First-principles data

A substitutional Ag atom in diamond cubic Si (space group Fd$\bar{3}$m) (charge -1, spin 1, about C3v symmetry, nucleus: Si with 4 Si at 2.35 to 2.36 Å, 6.02 Å from the atom with the most spin, mean of 3 alike) was studied in HSE06 hybrid DFT (remark: the ground state is unsure; the isotropic part lacks core polarization), where its principal ²⁹Si hyperfine value (smallest in size) equals -6.02 MHz, its principal ²⁹Si hyperfine value (middle in size) equals -6.19 MHz and its principal ²⁹Si hyperfine value (largest in size) equals -10.2 MHz. Within r²SCAN+SOC, fluorite-type Al$_{2}$Pt (space group Fm$\bar{3}$m) (r2SCAN structure) is found to have a ballistic conductance per area (across the (001) plane) of 0.864 ×10¹⁵ S/m², a ballistic conductance per area (across the (110) plane) of 0.858 ×10¹⁵ S/m² and a ballistic conductance per area (across the (111) plane) of 0.894 ×10¹⁵ S/m². Within r²SCAN-D4//ωB97X-D3(BJ), ion-pair production in the gas phase (e + Mo(OH)$_{4}$ → Mo(OH)$_{3}$⁺ + OH⁻ + e) (remark: not checked against measurements; a ground state's spin is unsure) is found to have a thermochemical threshold energy at 0 K of 9.43 eV. Within rev-vdW-DF2//r²SCAN+rVV10, the reaction HCl(g) → HCl(surface, split or whole) on initially bare monoclinic HfO2(-111), after adsorbing 10.7 HCl per nm² (1.31 nm² cell) (remark: not checked against measurements; a rebuilt layer, which a real surface needn't reach) is found to have a mean reaction energy (from zero up to this coverage) of -0.96 eV and a mean reaction energy (from 6.9 per nm² up to this coverage) of -0.34 eV. Within r2SCAN meta-GGA, the Σ13 (320)[001] symmetric tilt grain boundary in rock-salt TiC (remark: not checked against measurements) is found to have a work of separation to the crystal's plain, relaxed faces of 4.02 J/m² and a work of cleaving the perfect crystal on the boundary's planes of 6.48 J/m². *Al(CH$_{3}$)F → *Al(CH$_{3}$) + *F on the Al/Co-terminated CoAl(110) facet was studied in RPBE//rev-vdW-DF2 (remark: this method puts whole depositions too far uphill), where its reaction energy (each species adsorbed separately) equals 0.57 eV. The reaction NH2* + FC6H4NH2 → C6H5FN* + NH3 on amorphous Si$_{3}$N$_{4}$ with surface densities of 4.3 NH$_{2}$ and 4.3 NH per nm² (1.16 nm² cell) was studied in rev-vdW-DF2//r²SCAN+rVV10 (remark: not checked against measurements; its edge-sharing tetrahedra may be unusually reactive; one patch of a glass that a learned potential made; the slab has a lower form), where its reaction energy (from the separated reactants to the adsorbed products) equals -0.74 eV, its reaction energy (from the separated reactants to the separated products) equals -0.24 eV and its desorption energy of the gaseous product equals 0.49 eV. W6 adsorbed on clean wurtzite ZnO(10$\bar{1}$0) (lowest form found, unreacted with the surface) was studied in DFT (PBEsol) (remark: the same calculation in r2SCAN+rVV10 missed its lab check; a larger cell may hold a lower, longer shape; rests on an intact structure that is metastable against reacting with the surface), where its binding energy per atom against isolated adatoms (positive if bound) equals 3.68 eV, its energy to detach one atom as an isolated adatom equals 4.62 eV, its energy per atom relative to the bulk metal equals 2.60 eV, its binding energy per atom against free atoms (positive if bound) equals 6.55 eV, its energy to split into adsorbed clusters of 4 and 2 atoms equals 4.67 eV and its energy to split into adsorbed clusters of 3 and 3 atoms equals 5.16 eV. HfCl4 adsorbed on a full inhibitor layer of acetic acid (bound by AcOH → C2H3O2* + ½ H2; 6.8 per nm²), less one molecule per cell, on bare Co(0001) (1.47 nm² cell) was studied in optB88-vdW//r²SCAN+rVV10 (remark: not checked against measurements; the inhibitors move aside, over an unknown barrier), where its molecular adsorption energy (negative if bound) equals -2.40 eV. A C atom (in C3H9Si; bonded to 3 H and Si, and to Mo of the surface; one of 2 alike) of the adsorbed product of the step SiHMe3 → SiMe3* + H* on Mo(110) (clean surface) (coverage 0.89 per nm²) was studied in r²SCAN+rVV10 (remark: the product may have lower forms), where its shortest bond length C-H equals 1.09 Å, its longest bond length C-H equals 1.12 Å, its bond length C-Si equals 1.92 Å, its bond length C-Mo (to the surface) equals 2.65 Å and its height above the adsorbate-free surface's top heavy atom equals 2.8 Å. regular network O atom close to the interface of amorphous Al$_{2}$O$_{3}$ on amorphous InGaZnO$_{4}$ (1.6 Å into the amorphous InGaZnO4 from interface 2, total charge +1, reaction: O-H → H on another O, sought towards the channel's middle) was studied in HISS (remark: one path at one site in one model; an end point may not be fully relaxed; may include a change elsewhere in the stack; the reactants have a lower arrangement; the products have a lower arrangement; not checked against measurements), where its reaction energy (final less initial state) equals -0.41 eV. the gas-phase EI fragmentation TiFCl$_{3}$ + e⁻ → [TiCl$_{3}$]⁺ + F + 2e⁻ was studied in B2GP-PLYP-D3(BJ)//ωB97X-D3(BJ) (remark: not checked against measurements), where its thermochemical threshold energy at 0 K equals 14.30 eV. Within r2SCAN meta-GGA, an O atom (bonded to 2 In and 1 Ga; 3.28 Å from the defect) at an O vacancy (charge 0; the missing O was bonded to 2 In, 1 Ga and 1 Zn; nearest metals Zn at 1.5 Å, In at 1.9 Å, Ga at 2.5 Å, In at 2.6 Å and Zn at 3.1 Å) in amorphous In-Ga-Zn oxide (In:Ga:Zn = 2:1:2) (remark: not checked against measurements; a learned potential made the glass; with the core hole its sign may differ) is found to have an initial-state O 1s binding-energy shift (relative to its element's mean in the defect-free film) of -0.38 eV and an initial-state O 1s binding-energy shift (relative to the same atom without the defect) of 0.08 eV. Within rev-vdW-DF2//r²SCAN+rVV10, the reaction CH3* + H* → CH4(g) (recombinative desorption) at two top atoms that surface each other across a trough (Ge-CH3 and Ge-H) on otherwise H-saturated Si(110) (1.25 nm² cell) (remark: r2SCAN+rVV10 missed its lab check on barriers; a state with two lone dangling bonds may have a lower, spin-polarized form) is found to have an activation barrier (from the start of the path) of 2.17 eV and a reverse barrier (from the adsorbed products) of 1.04 eV. 2H-WS$_{2}$ (space group P63/mmc) with As replacing 1.56% of the S atoms (5.7×10²⁰ cm⁻³) (bulk layered crystal, periodic array of neutral dopants, at the undoped r2SCAN+rVV10 lattice, no spin-orbit coupling) was studied in LAK on r²SCAN+rVV10 geometries (remark: not checked against measurements), where its energy of the conduction valley at 0.25 of the way from K to H relative to the band edge (undoped host) equals 0.163 eV and its change on doping in the energy of the conduction valley at 0.25 of the way from K to H relative to the band edge equals 0.013 eV. wurtzite GaN co-doped with Mg (8.33% of cation sites) and Si (8.33% of cation sites) ((0001) film at -2% biaxial strain, one quasi-random Ga40Mg4Si4N48 cell) was studied in r²SCAN+rVV10, where its effective coordination number of N equals 3.8 and its mean bond length of N equals 1.906 Å. Within r²SCAN-D4//ωB97X-D3(BJ), the gas-phase ion-pair dissociation e⁻ + HfHF$_{2}$ → HfF$_{2}$⁺ + H⁻ + e⁻ (remark: not checked against measurements) is found to have a thermochemical threshold energy at 0 K of 9.94 eV. the reaction Ru(PhEt)(chd)(g) + 5/2 CH3OH(g) → Ru(s) + 7 C2H4(g) + 5/2 CO(g) (PhEt: ethylbenzene, chd: 1,3-cyclohexadiene) was studied in r²SCAN+rVV10//rev-vdW-DF2 (remark: this method missed its lab check, putting depositions too far uphill), where its electronic reaction energy equals 6.12 eV, its reaction free energy with each gas at 1 bar (200 °C) equals 0.68 eV, its reaction free energy with each gas at 1 bar (300 °C) equals -0.32 eV and its reaction free energy with each gas at 1 bar (400 °C) equals -1.31 eV. the gas-phase dissociative electron attachment e⁻ + BEt2Cl → BEtCl + C2H5⁻ was studied in r²SCAN-D4//ωB97X-D3(BJ) (remark: not checked against measurements), where its thermochemical threshold energy at 0 K equals 4.39 eV. Within r2SCAN meta-GGA, the deformation-type intrinsic stacking fault (I2) on (0001) in BeO (space group P6$_{3}$mc) (repeated every 48 Å) (remark: not checked against measurements) is found to have a calculated band gap narrowing of 0.061 eV, a valence band edge relative to the perfect crystal's of 0.024 eV and a conduction band edge relative to the perfect crystal's of -0.038 eV. PF3 adsorbed on Al/Ni-terminated NiAl(110) precovered with 4.9 Al(CH3) per nm² (1.64 nm² cell) was studied in r²SCAN+rVV10//rev-vdW-DF2 (remark: the same calculation in rev-vdW-DF2 missed its lab check on clean surfaces), where its adsorption energy (negative if bound) equals -1.40 eV. bcc Ca was studied in TASK (remark: not checked against measurements; the lattice has imaginary phonons at 295 K in one or more functionals), where its Fermi surface area summed over both spins equals 25.8 Å⁻², its mean Fermi velocity equals 6.76 ×10⁵ m/s and its density of states at the Fermi level equals 1.15 states/(eV atom). Within BEEF-vdW on rescaled rev-vdW-DF2 geometries, Ge in place of one Ni atom in the top plane of the ferromagnetic Ni(100) surface (remark: the same calculation in rev-vdW-DF2 missed its lab check on pure metals) is found to have a substitution energy (Ge taken from solid Ge, Ni returned to ferromagnetic solid Ni) of -1.51 eV and a segregation energy (from the like site 5.2 Å deep, negative if this site is favored) of -0.69 eV. Within ωB97X-D3(BJ), an intermediate in the gas-phase exchange of ligands between Nb(CH$_{3}$O)$_{5}$ and Al(CH$_{3}$)$_{3}$ to give Nb(CH$_{3}$O)$_{4}$(CH$_{3}$) and Al(CH$_{3}$O)(CH$_{3}$)$_{2}$ (singlet, with both the old and the new bonds) is found to have an entropy at 298 K and 1 bar relative to the separated reactants of -212.3 J/(mol K) and a total Hirshfeld charge on the first reactant's atoms of 0.17 e. The reaction Hf(OtBu)4 → C16H35HfO4* + H* (by C-H scission; Hf(OtBu)4 = tetrakis(tert-butoxo)hafnium) at a full inhibitor layer of trimethoxy(propyl)silane (bound by Si(nPr)(OMe)3 → SiC5H13O2* + CH2O* + ½ H2; 2.0 per nm²) on bare W(110) (1.48 nm² cell) was studied in optB88-vdW//r²SCAN+rVV10 (remark: not checked against measurements; the inhibitors move aside, over an unknown barrier), where its reaction energy (from the separated reactants to the adsorbed products) equals -0.20 eV. A N interstitial defect in alpha-quartz O$_{2}$Si (charge -2, spin 1/2, about C1 symmetry, nucleus: O with 2 Si at 1.60 Å, 2.87 Å from the atom with the most spin) was studied in PBEsol on HSE06 geometries (remark: this charge is never the stable one), where its isotropic ¹⁷O hyperfine coupling a equals -3.92 MHz, its axial ¹⁷O hyperfine coupling b (A∥ = a + 2b) equals -1.39 MHz, its quadrupole coupling eQVzz/h of ¹⁷O equals -5.43 MHz and its net spin on the atom (in its Voronoi cell) equals 0.010 electrons. An O atom (of a hydroxyl; neighbours Zn at 1.96 Å (which has 4 O), In at 2.13 Å (5 O); H at 0.979 Å; 0.98 Å from the defect) at interstitial H (charge +1; as a hydroxyl; nearest metals Zn at 2.3 Å, In at 2.5 Å, Zn at 2.6 Å, In at 2.7 Å and Zn at 3.2 Å) in amorphous In-Ga-Zn-O (In:Ga:Zn = 1:1:2) was studied in LAK on r²SCAN geometries (remark: such values missed their lab check; a learned potential made the glass; the sign means little, as η is near 1), where its quadrupole coupling C_Q of ¹⁷O equals -5.66 MHz and its field-gradient asymmetry η equals 0.83. the gas-phase dissociative ionization e⁻ + BCpCl2 → BCpCl + Cl⁺ + 2 e⁻ was studied in CCSD(T)//ωB97X-D3(BJ) (remark: not checked against measurements), where its thermochemical threshold energy at 0 K equals 18.00 eV. Within HSE06 hybrid DFT, a substitutional Cl atom in cubic diamond (C) (charge -2, spin 1/2, about Cs symmetry, nucleus: C with 4 C at 1.53 to 1.54 Å, 3.73 Å from the atom with the most spin, mean of 2 alike) is found to have a principal ¹³C hyperfine value (smallest in size) of 15.9 MHz, a principal ¹³C hyperfine value (middle in size) of 16.0 MHz, a principal ¹³C hyperfine value (largest in size) of 19.3 MHz and a core-polarization part of the isotropic ¹³C hyperfine coupling of -0.61 MHz. The reaction Al-O + NH3 → Al-NH2 + H-O of one molecule with one Al-O bond in amorphous Zr$_{2}$Al$_{2}$O$_{7}$ network (at one 1.85 Å bond picked as typical, with the attacked Al bonded to 6 O, and the leaving O to 2 Al and 1 Zr at angles of 111° and 114° to the bond) was studied in r²SCAN+rVV10 (remark: this method missed its lab check on reaction energies; a learned potential made the glass; other bonds change too; the search is unsure in glasses with a metal; the attacked bond doesn't fully break), where its free energy of reaction (each gas at 1 bar, 25 °C) equals 2.05 eV, its free energy of reaction (each gas at 1 bar, 400 °C) equals 2.74 eV and its free energy of reaction (each gas at 1 bar, 900 °C) equals 3.63 eV. An O atom (bonded to 2 In and 1 Zn at 1.95 to 2.14 Å) in amorphous In-Ga-Zn oxide (In:Ga:Zn = 5:1:6) (defect-free, quenched sample 2) was studied in r2SCAN meta-GGA (remark: such values missed their lab check; a learned potential made the glass), where its quadrupole coupling C_Q of ¹⁷O equals 4.72 MHz and its field-gradient asymmetry η equals 0.71. a substrate-free ZrO$_{2}$ film 6 cation layers thick, cut parallel to the (110) plane of the tetragonal P42/nmc crystal (indexed on a 3.6 × 3.6 × 5.2 Å cell, bare) was studied in r²SCAN+rVV10 (remark: not checked against measurements; it may have no barrier to the lower form; only metastable), where its surface stress along the cell's 5.08 Å edge (positive if tensile) equals 3.92 N/m, its surface stress perpendicular to the cell's 5.08 Å edge (positive if tensile) equals 6.22 N/m and its magnitude of the shear surface stress along the cell's 5.08 Å edge equals 0.03 N/m.